First-principles data

crystal; symmetry; case; method; remark; result
C on O's site near the interface of amorphous SiO2 on β-Ga2O3(-201); -; 3.2 Å into the β-Ga2O3 from interface 1; TASK; "one site in one model; includes a wider rearrangement of the stack; an unsure charge correction; the same calculation in HSE06 missed its lab check"; charge transition level (CTL) +4/-2 with the β-Ga2O3 VBM set to zero 2.09 eV
the gas-phase protolysis TiFI3 + HF → TiF2I2 + HI; -; -; ωB97M-V//ωB97X-D3(BJ); this method missed its lab check on transition metals' reaction enthalpies; "ΔHr(T = 298 K) -43.2 kJ/mol; molar Gibbs energy change on reaction at 100 °C and a pressure of 1 bar -48.0 kJ/mol; molar Gibbs energy change on reaction at 200 °C and a pressure of 1 bar -49.8 kJ/mol; molar Gibbs energy change on reaction at 300 °C and a pressure of 1 bar -51.7 kJ/mol; molar Gibbs energy change on reaction at 400 °C and a pressure of 1 bar -53.7 kJ/mol"
bare Ge(100), with buckled dimers (p(2×2)); -; C atom (bonded to O, and to Ge of the surface) of intact adsorbed CO, coverage 0.78 per nm²; HSE06 ΔSCF on r²SCAN+rVV10 geometries; less sure, as electrons probably drifted into a level that the hole pulls down; C 1s binding energy (referenced to the vacuum level of the adsorbate-free surface, calibrated to one measured line) 291.99 eV
monoclinic hafnium oxide; P21/c; C_O–Si_Hf, charge -1, spin 1/2, on the O site with 4 Hf at a mean 2.20 Å, about C1 symmetry, nucleus: O with 3 Hf at 2.03 to 2.14 Å, 3.06 Å from the atom with the most spin; DFT-HSE06; this charge is never the stable one; "oxygen-17 hyperfine interaction tensor eigenvalue closest to zero -4.73 MHz; oxygen-17 hyperfine interaction tensor eigenvalue with the middle absolute value -4.83 MHz; oxygen-17 hyperfine interaction tensor eigenvalue farthest from zero -15.9 MHz; core contribution to the ¹⁷O Fermi contact term 2.82 MHz"
AlN(10-10) surface with every topmost Al capped by one OH and every topmost N by one H; -; "N atom (bonded to 2 C and Hf; one of 4 alike) of intact adsorbed Hf(NMe2)4, coverage 1.08 per nm²"; HSE06 ΔSCF on r²SCAN+rVV10 geometries; "not checked against measurements; the surface is metastable, as it has a lower form; at best metastable, as a reacted form is lower"; N 1s CLS vs. the N site with one Hf and 2 C as bonded neighbours in gas-phase TDMAHf -1.07 eV
regular In-O bond near the interface of Al2O3 on cation-terminated In0.5Ga0.5As(001); -; 0.5 Å into the amorphous Al2O3 from interface 1, the upper cation-terminated (001) face of In0.5Ga0.5As against Al2O3, total charge 0, reaction: among the atoms of In-O + H2, a step that breaks As-In, As-In, Ga-O, In-O and H-H and forms In-O, In-O, Ga-H and O-H; r²SCAN+rVV10 + transition-state theory with a kT/h prefactor; "one path at one site in one model; a more direct path may be much lower; not checked against measurements"; "order of magnitude, log10(k/s⁻¹), of the forward rate with zero-point vibrational energy correction at 125 °C 6.6; order of magnitude, log10(k/s⁻¹), of the forward rate with zero-point vibrational energy correction at 400 °C 9.4"
α-Al2O3(0001) (hydroxylated, bridging OH: 15.3 nm⁻²); -; "band of the bend of OH bonded to two Al (the 3rd highest in wavenumber of 4 such; 2 modes per cell) at the reacting site before the step Ru(chd)(CO)3 → Ru(chd)(CO)2* + CO (chd = 1,3-cyclohexadiene), 1.4 nm² cell"; r²SCAN+rVV10; "such values missed their lab check in r2SCAN+rVV10; less sure, as it couples to atoms that were held"; "harmonic wavenumber of the lowest mode in the band 807 cm^-1; highest harmonic frequency in the band 813 cm^-1"
periclase (magnesium oxide); -; Ti_Mg–V_Mg, charge +2, spin 1, about C2v symmetry, nucleus: O with 6 Mg at 2.08 to 2.14 Å, 2.95 Å from the atom with the most spin, mean of 4 alike; PBEsol on HSE06 geometries; HSE06, which gave the structure, may spread the hole too far; "isotropic ¹⁷O hyperfine constant A_iso -0.55 MHz; ¹⁷O dipolar hyperfine coupling T (A∥ = a_iso + 2T) -2.91 MHz; CQ(¹⁷O) -0.67 MHz; spin-up minus spin-down electron count in the atom's Voronoi cell 0.040 electrons"
the reaction RuCl4* → RuCl3* + Cl* on Ru(0001) precovered with 23.6 B per nm²; -; 1.02 nm² cell; harmonic transition-state theory on rev-vdW-DF2; "this method missed its lab check on clean surfaces' barriers; the surface itself rearranges; a bond is so stretched that an adsorbate may be little more than its pieces; an adsorbed state may be short-lived; the layer has a lower arrangement that the search missed; the barrier may be far too high, as the path may not begin at the reactant's lowest pose; the layer rearranges into a higher form than its reference, and a lower one may exist; the search may have missed a lower arrangement of the layer; may be too fast, as any rise to the separated fragments isn't counted"; "log10 of the rate constant of the forward reaction in s⁻¹ at 200 °C 7.5; log10 of the rate constant of the forward reaction in s⁻¹ at 300 °C 8.4; log10 of the rate constant of the forward reaction in s⁻¹ at 400 °C 9.0"
the gas-phase dissociation SbMe2(OSiMe3)⁻ → SbMe(OSiMe3) + CH3⁻; -; -; ωB97M-V//ωB97X-D3(BJ); "not checked against measurements; the ion is at best metastable"; reaction energy for dissociation at 0 K 2.47 eV
ScF3(100), fivefold site; -; reaction Sc(PEt3)* + 3 F* → Sc vacancy + ScF3(PEt3)(g) at a top Sc atom (originally bonded to 5 F), 1.62 nm² cell; RPBE//r²SCAN+rVV10; "not checked against measurements; includes a rearrangement of the surface; the vacancy's form may be peculiar to r2SCAN+rVV10"; E_des of the etch product 3.94 eV
bare Cu(100); -; "surface Cu atom (bonded to 8 Cu, and to N of the adsorbate; 0.1 Å above the adsorbate-free surface's top heavy atom; one of 4 alike) beside adsorbed atomic N, coverage 0.99 per nm²"; PBEsol ΔSCF on r²SCAN+rVV10 geometries; -; "EB(Cu 2p3/2) (EF = 0, calibrated to one experimental line) 932.60 eV; binding energy offset of the copper 2p3/2 photoemission peak from the substrate's own peak -0.21 eV"
the reaction SiH3Cl* → SiH2Cl* + H* on Si-terminated C54-TiSi2(111) precovered with 15.4 F per nm²; -; 1.36 nm² cell; optB88-vdW//rev-vdW-DF2; "the same calculation in rev-vdW-DF2 missed its lab check on clean surfaces' barriers; the surface itself rearranges; the layer rearranges into a lower form than its reference; the layer has a lower arrangement that the search missed; the barrier may be too high, as the path starts above the reactants' lowest state; counts from the reactant's rearranged layer; the top may be too high, as its layer is in a higher form than the reactant's; may include a further rebuilding of the surface"; activation barrier relative to the adsorbed reactant 2.23 eV
alpha-niobium dioxide; I41/a; F_O defect, on the 16f site with 3 Nb neighbours at a mean 2.08 Å; DD-RSH-CAM; "a lower state may be missing; a less sure level; may be too shallow; this method missed its lab check on levels"; emission FWHM at room temperature for hole capture in charge state 0 0.50 eV
ordered Hf0.5Zr0.5O2; Pc; Sr_Hf–Sr_Hf, polar orthorhombic phase, Hf and Zr in alternate (001) planes, charge -2, atom: O with 1 O at 1.50 Å, 1 Zr at 2.11 Å, 2 Sr at 2.34 to 2.47 Å and 1 Hf at 2.81 Å, 2.3 Å from the defect; HSE06 ΔSCF on r²SCAN geometries; such values missed their lab check; "O 1s XPS chemical shift vs. the equivalent site in the defect-free crystal 2.65 eV; ΔEB(O 1s) relative to the perfect-crystal O site average 2.41 eV"
amorphous Y2Si2O7; -; reaction Si-O + NH3 → Si-NH2 + H-O of one molecule with one Si-O bond, at one 1.67 Å bond picked as typical, with the attacked Si bonded to 4 O, and the leaving O to 2 Si at an angle of 123° to the bond, at the transition state; r²SCAN+rVV10; "a learned potential made the glass; other bonds change too"; "Si–O distance (attacked atom to leaving atom) 2.27 Å; Si–N distance (attacked atom to the molecule's N) 1.90 Å; distance of the transferred hydrogen atom from the molecule's nitrogen atom 1.02 Å; internuclear distance r from the migrating H to the leaving-group O 1.87 Å"